First-principles data

We ran r2SCAN+rVV10 on NiCo (P4/nmm) and found that its net magnetic moment μ is 1.27 μB per atom. Experiment gives Co0.5Ni0.5 (alloy, Fm-3m) a saturation moment per atom of 1.14 μB. When Cd2BeSSe2 (Imm2) is calculated with GGA-PBEsol, the hole effective mass (harmonic mean over directions) is 0.262 m₀. We ran r²SCAN on MoNbB4 (P6/mmm) (2/2 superlattice) and found that its N(E) within ~0.4 eV of E_F is 0.407 states/eV per atom. When In2BrCl (Pmmn) (2/2 superlattice) is calculated with DFT-LDA (remark: doubtful), the hole effective mass (harmonic mean over directions) is 0.253 m₀. We ran HISS+SOC on Pt2YB2C (I4/mmm) and found that its theoretical bandgap energy is 0.00 eV. Experimentally, Pt2YB2C (I4/mmm) has a band gap of 0 eV (LuNi2B2C type, a metal, no gap). We ran HSE on fluorite-type SnO2 (Fm-3m) and found that its mass density is 7.782 g/cc, its average nearest-neighbor distance ⟨d_NN⟩ is 2.186 Å, its cell parameter a is 5.048 Å and its mean bond length at the Sn site for 8-fold coordination is 2.186 Å. Experiment gives SnO2 (tetragonal, P42/mnm) a density of 7 g/cm³. We ran HSE on K6OS2 (P-3m1) and found that its conduction-band effective mass is 0.36 m₀. When LiNbFePb (F-43m) is calculated with LC-ωPBE, the theoretical bandgap energy is 5.30 eV.